compound, space group, case, theory, remark, result
antiparallel bilayer of CdI2-type CaCl2 on InSe sliding from AbbA BaC to AbbA CbA stacking, -, "sites lettered from the bottom, anions in capitals, strained to a common lattice", LDA, not checked against measurements; the LDA lacks long-range dispersion, interlayer binding energy (in AbbA BaC stacking) 7.89 meV/Å²
a-MgSiO3, -, "reaction Si-O + NH3 → Si-NH2 + H-O of one molecule with one Si-O bond, at one 1.56 Å bond picked for a low transition state and for a low product, with the attacked Si bonded to 4 O, and the leaving O to 1 Si and 1 Mg at an angle of 135° to the bond", r2SCAN on r2SCAN+rVV10 geometries, "barely checked against measurements; a learned potential made the glass; other bonds change too; probably about 0.2 eV too low, to judge by coupled cluster on molecules; the search is unsure in glasses with a metal; the attacked bond doesn't fully break; a higher saddle may lie on the way", relative TS energy ΔE_TS (w.r.t. the gas-phase reactant and guest-free glass) 0.54 eV
ZrF4(100) in the β phase, -, "reaction Zr(OCH3)3* + F* + CH3OH(g) → Zr(OCH3)4* + HF(g) at a top Zr atom (originally bonded to 6 F), 1.54 nm² cell", ωB97M-V//r2SCAN+rVV10, not checked against measurements; a state may be metastable, ΔE of ligand uptake 0.52 eV
intermediate in the aqueous cleavage of the Si-O bond of Si(OSi(OH)3)(OH)2-OSi(OH)3 (a cluster model of SiO2) by H3PO4, -, "3 further explicit waters, etchant at 1 mol/L, associative path; at this point: adduct", ωB97M-V/SMD//B3LYP-D4, -, bond order (Wiberg) of the Si–O linkage to the departing fragment 0.66; partial charge on the central Si from IAO population analysis 1.89 e; net atomic charge of the leaving O from IAO population analysis -1.02 e
amorphous In-Ga oxide (In:Ga = 1:2), -, "Ga atom (neighbours O at 1.88, 1.90, 1.94, 1.97 and 2.19 Å; nearest metal In at 3.12 Å; 3.05 Å from the defect) at an O vacancy holding two H (charge +1; as two H on metals; the missing O was bonded to 1 In and 2 Ga; nearest metals Ga at 1.8 Å, In at 2.4 Å, In at 3.1 Å, Ga at 3.3 Å and Ga at 3.4 Å)", HSE06 on r2SCAN geometries, a learned potential made the glass; this form is never the stable one in HSE06, s-channel spin population in the atom's projector augmented-wave sphere -0.001 electrons; atomic p spin population (PAW sphere) -0.001 electrons; d spin density integrated over the atom's PAW sphere 0.002 electrons
HN(CH3)2 on the Si-terminated (111) surface of NiSi2, -, -, rev-vdW-DF2, this method missed its lab check on binding energies, free energy of adsorption with harmonic vibrational contributions at 200 °C and 10 Pa 0.15 eV; free energy of adsorption with harmonic vibrational contributions at 300 °C and 10 Pa 0.40 eV; free energy of adsorption with harmonic vibrational contributions at 400 °C and 10 Pa 0.66 eV
the gas-phase reaction Sb(NH2)3 → Sb(NH2)2 + NH2, -, -, a collision-limit estimate on PBE0-D3(BJ), not checked against measurements, "upper-bound log10 k(p→∞) at 200 °C, with k in s⁻¹ -12.3; upper-bound log10 k(p→∞) at 300 °C, with k in s⁻¹ -6.9; upper-bound log10 k(p→∞) at 400 °C, with k in s⁻¹ -3.2"
tetragonal (P42/nmc) ZrO2 with Y on 6.25% of the cation sites and Nb on 6.25% of the cation sites, -, "clamped to the polar phase's (001) plane at 0% biaxial strain, in its own lowest orientation, one quasi-random Zr28Y2Nb2O64 cell", r2SCAN+rVV10, -, ECN of Y 7.6; mean interatomic distance from Y to its bonded neighbors 2.307 Å; ECN of Zr 6.4; mean interatomic distance from Zr to its bonded neighbors 2.146 Å; ECN of Nb 4.4; mean interatomic distance from Nb to its bonded neighbors 1.926 Å
polar orthorhombic (Pca21) Hf0.5Zr0.5O2 with Gd on 6.25% of the cation sites and compensating vacancies on 1.56% of the O sites, -, "(111) film at +3% biaxial strain, one quasi-random Hf15Zr15Gd2O63 cell, single domain, axis 1 the long one and 3 along the polarization as counted from fluorite", GGA-PBEsol, not checked against measurements, elastic stiffness C11 219 GPa; elastic stiffness C22 323 GPa; elastic stiffness C33 333 GPa; elastic stiffness C23 88 GPa; elastic stiffness C13 51 GPa; elastic stiffness C12 62 GPa
low-density amorphous structure of InGaZnO4 at 5.24 grams per cubic centimetre, -, "In atom (bonded to 5 O; 3.65 Å from the defect) at an O vacancy (charge +2; the missing O was bonded to 2 In and 2 Zn; nearest metals Zn at 2.3 Å, In at 2.5 Å, Zn at 3.1 Å, Ga at 3.3 Å and In at 3.3 Å)", r²SCAN, "not checked against measurements; a learned potential made the glass; without the cell's charged background, about 0.2 eV higher per unit of positive charge; with the core hole its sign may differ", "In 1s BE shift (initial state only) vs. mean In BE of the defect-free film -0.14 eV; In 1s binding energy shift in the initial-state approximation, relative to the same atom without the defect 0.02 eV"
amorphous SiO2 surface bearing 4.1 OH groups per nm², -, "aniline adsorbed, 1.45 nm² cell", transition-state theory on HSE06-D3(BJ)//r2SCAN+rVV10, not checked against measurements; one patch of a glass that a learned potential made; the slab has a lower form, Arrhenius activation energy of molecular desorption at 250 °C 1.06 eV; log10 k_des (k_des in s⁻¹) for desorption of the intact molecule at 150 °C 4.7; log10 k_des (k_des in s⁻¹) for desorption of the intact molecule at 250 °C 7.2; log10 k_des (k_des in s⁻¹) for desorption of the intact molecule at 350 °C 8.8; log10 k_des (k_des in s⁻¹) for desorption of the intact molecule at 450 °C 9.9
gas-phase reaction [Ga(OtBu)]2 → 2 Ga(OtBu), -, -, a collision-limit estimate on ωB97M-V//PBE0-D3(BJ), not checked against measurements, "upper-bound log10 k(p→∞) at 200 °C, with k in s⁻¹ 7.3; upper-bound log10 k(p→∞) at 300 °C, with k in s⁻¹ 9.5; upper-bound log10 k(p→∞) at 400 °C, with k in s⁻¹ 11.0"
the aqueous cleavage of the Si-O bond of Si(CH3)2(CH2OC(O)(C(CH3)(=CH2)))-OCH2CH3 by OH⁻, -, "3 further explicit waters, etchant at 1 mol/L, associative path", LC-ωPBE-D3(BJ)/SMD//B3LYP-D4, this method missed its lab check; the change with temperature is unreliable, per-bond log10 TST rate (rate in s⁻¹) for 1 M etchant at T = 80 °C 1.3
HCN adsorbed on Si/Ti-terminated Ti5Si3(0001), -, -, RPBE//rev-vdW-DF2, the same calculation in rev-vdW-DF2 missed its lab check; its magnetic state may differ from rev-vdW-DF2's; the program warned about an electronic state, E_ads (negative if bound) -3.23 eV; E_f [CH4(g)/NH3(g)/H2(g) reference] -0.03 eV
"HfO2 in the antipolar orthorhombic phase, space group Pbca (No. 61)", -, "clamped to the polar phase's (011) plane at +2% biaxial strain, in its own lowest orientation", r2SCAN+rVV10, -, ECN of Hf 6.8; mean interatomic distance from Hf to its bonded neighbors 2.151 Å; ECN of O 3.5; mean interatomic distance from O to its bonded neighbors 2.149 Å
"Cu (111), bare", -, "reaction [C4H10O3P]* + HfCl4 → Cl* + [C4H10O3P]HfCl3* at a full inhibitor layer of butylphosphonic acid (bound by BuPO3H2 → PC4H10O3* + ½ H2; 5.4 per nm²), 1.48 nm² cell, gas at 10 Pa", transition-state theory on rev-vdW-DF2//r2SCAN+rVV10, "not checked against measurements; a higher saddle may lie on the way; an inhibitor lifts off the surface, over an unknown barrier; from a constrained structure, not a true saddle; includes a rearrangement of the surface; the top may be a constrained point on the way into the layer; with estimated vibrations", "E_a(from adsorbed state, 250 °C) in the Arrhenius rate law 0.94 eV; log10 k_fwd (k_fwd in s⁻¹, adsorbed reactant) at 250 °C 3.6; lg(k_rev/s⁻¹), T = 250 °C 7.8; log10 of the site-normalised forward rate (s⁻¹) at 250 °C, reverse step neglected -7.2"
diamond cubic Si, Fd-3m, "Zn on Si's site next to a vacancy of Si, net spin 0 μB at charge 0 and 1 μB at charge -1", DD-r2SCAN, it has rearranged away from the named sites, mass-weighted displacement ΔQ between charge states 0 and -1 0.83 amu^½ Å; peak atomic displacement for the 0/-1 charge-state pair 0.04 Å
Ge, -, "complex of a single vacancy and a single vacancy, at the measured lattice, charge -3, spin 1/2, about C1 symmetry, nucleus: Ge with 4 Ge at 2.45 to 2.52 Å, 2.52 Å from the atom with the most spin", PBEsol on HSE06 geometries, probably depends on the cell's size; sensitive to the k-mesh, integrated spin magnetization in the atom's Voronoi volume 0.025 electrons
surface reaction CH3F_ads → CH3_ads + F_ads on single-crystal Ru(0001), -, -, r2SCAN+rVV10//rev-vdW-DF2, the same calculation in rev-vdW-DF2 missed its lab check, activation energy from the adsorbed reactant 1.38 eV; transition-state energy referenced to the vapour-phase reactant 0.96 eV
amorphous Al2O3 surface bearing 7.2 OH groups per nm², -, "H2 adsorbed on a full inhibitor layer of butylphosphonic acid (bound by BuPO3H2 + OH* → PC4H10O3* + H2O; 5.4 per nm²), 1.11 nm² cell, gas at 10 Pa", transition-state theory on rev-vdW-DF2//r2SCAN+rVV10, r2SCAN+rVV10 missed its lab check on layers' densities and losses; one patch of a glass that a learned potential made; the reference surface relaxed to a lower form; the slab has a lower form, "log10 of the equilibrium fractional coverage by the intact molecule at 250 °C, ignoring reactions -7.6"
reaction Ti(Cp)* → Ti* + (Cp)* on N/Ti-terminated TiN(100), -, -, harmonic transition-state theory on optB88-vdW//rev-vdW-DF2, the same calculation in rev-vdW-DF2 missed its lab check on barriers; the saddle has no imaginary mode on a rigid slab, decadic logarithm of the forward rate coefficient in s⁻¹ at 200 °C -4.6; decadic logarithm of the forward rate coefficient in s⁻¹ at 300 °C -1.6; decadic logarithm of the forward rate coefficient in s⁻¹ at 400 °C 0.5; log10 of the backward rate constant in site⁻¹ s⁻¹ at 300 °C and unit coverages 12.5
"β-Si3N4(0001) (NH2: 6.0 nm⁻², NH: 6.0 nm⁻²)", -, "etch step (*N)2(*NH)Si(CF3) + HCl(g) → (*N)2(*NH)SiCl + CHF3(g) (HCl replacing CF3), 1.50 nm² cell", RPBE//r2SCAN+rVV10, r2SCAN+rVV10 missed its lab check on barriers, activation barrier relative to the adsorbed reactants 2.25 eV; transition-state energy minus the sum of the isolated reactant energies 2.25 eV; ΔE‡_rev (adsorbed products → TS) 3.55 eV
gas-phase ligand-exchange reaction RuOF4 + BH3 → RuH(O)F3 + BH2F, -, -, ωB97X-D3(BJ), "a species has a lower, rearranged form", entropy of reaction at 298 K and 1 bar 29.8 J/(mol K); zero-point energy correction to the reaction enthalpy 5.1 kJ/mol
the reaction Rh(C2H4)F5* → RhF5* + C2H4* on Rh(111), -, -, rev-vdW-DF2, this method puts whole depositions too far uphill, "reaction energy E_rxn, non-interacting separate adsorbates -0.47 eV"
aluminum nitride (AlN), #216, "N-site C at the (111) ISF, charge -1, relative to its site in the bulk on the polar fault's lower-energy side", r2SCAN (VASP), not checked against measurements; uncertain by about 0.02 eV from the potential step across the fault, "segregation energy E_seg (negative if favourable) in locally hexagonal stacking, 0.3 Å from the fault centre on the anion-face side 0.246 eV; segregation energy in a hexagonally stacked layer 2.2 Å from the fault centre towards the cation face 0.500 eV; relative energy of the site in a cubic-stacked layer 2.8 Å from the fault centre towards the anion-terminated face -0.003 eV; site energy ΔE in a cubic stacking environment, 4.7 Å from the centre of the planar defect towards the cation-terminated face 0.510 eV; site energy ΔE in a cubic stacking environment, 12.3 Å from the centre of the planar defect towards the cation-terminated face 0.515 eV"
"bare tetragonal SrTiO3(001), SrO-ended", -, "etch step *Sr + *OH + HBr(g) → *Sr-Br + H2O(g) (HBr turning OH into H2O, with its Br going to Sr; once the site has reacted with 1 HBr), 1.21 nm² cell", RPBE//r2SCAN+rVV10, not checked against measurements; a barrierless path may exist; a higher saddle may lie on the way; no saddle was found, E_a from the initial state of the path 0.60 eV
OH⁻-mediated Al–O bond scission in the Al2O3 model cluster Al(OH)F(H2O)-OAl(OH)2(H2O) in water, -, "3 further explicit waters, etchant at 1 mol/L, hydrolysis", ωB97M-V/SMD//B3LYP-D4, "this method missed its lab check; the metal has fewer neighbors than in many solids, so may react far more easily than its film; the metal may hold too few waters; ωB97M-V's barriers on metals are below measured ones; forms with a further bridge, which can be much lower, were left out", gas-phase electronic energy component of the Gibbs free energy of activation at 25 °C 45.7 kJ/mol; implicit-solvent correction to the activation free energy at 25 °C -14.7 kJ/mol; ΔZPE term of the free-energy barrier ΔG‡ at 25 °C -3.0 kJ/mol; thermal enthalpy contribution to ΔG‡ at 25 °C -2.5 kJ/mol; entropic contribution (−TΔS‡) to the Gibbs free energy of activation at 25 °C 5.6 kJ/mol
gas-phase dissociative ionization e⁻ + Si(NMe2)(OMe)2 → Si(OMe)2⁺ + NMe2 + 2 e⁻, -, -, ωB97M-V//ωB97X-D3(BJ), not checked against measurements, thermodynamic threshold (T = 0 K) 10.36 eV
gaseous TiF4(CO)⁻, -, "doublet, anion of: carbonyltetrafluorotitanium", ωB97X-D3(BJ), -, Hirshfeld charge q(Ti) 0.40 e; minimum Hirshfeld charge on a single F atom -0.37 e; max. Hirshfeld charge on one F atom -0.36 e; Hirshfeld (stockholder) charge of bound CO 0.05 e; Hirshfeld spin on Ti 0.90; lowest Hirshfeld spin population on a single F atom 0.02
NH3* + Cl* → NH2* + HCl* over Mo(110) at an Cl precoverage of 5.3 per nm², -, 1.12 nm² cell, optB88-vdW//rev-vdW-DF2, "not checked against measurements; the layer rearranges into a higher form than its reference, and a lower one may exist; an adsorbed state may be short-lived", "reaction energy E_rxn, non-interacting separate adsorbates 1.34 eV"
threefold-coordinated Ge atom with three Ge neighbors close to the interface of Ge(001) with nitrided GeO2, -, "0.9 Å into the Ge from interface 1, total charge 0, reaction: Ge• + H2 → Ge-H + H", LC-ωPBE + transition-state theory with a kT/h prefactor, "one path at one site in one model; the released atom ends up bonded, not free; not checked against measurements", base-10 logarithm of the zero-point-corrected forward rate in s⁻¹ at 125 °C -3.0; base-10 logarithm of the zero-point-corrected forward rate in s⁻¹ at 400 °C 3.7
rock salt GaN with Zn on 16.7% of the cation sites and Ta on 8.33% of the cation sites, -, "stress-free, one quasi-random Ga36Zn8Ta4N48 cell", r²SCAN, the same calculation in r2SCAN+rVV10 missed its lab check, energy relative to the wurtzite-type (B4) structure 733.3 meV per formula unit